First-principles data

Q: What does r2SCAN meta-GGA give for lithium nitrate (space group No. 167)?
A: The lattice constant a is 4.677 Å and the c is 14.96 Å.
In the lab, it shows a = 4.692, c = 15.22 Å.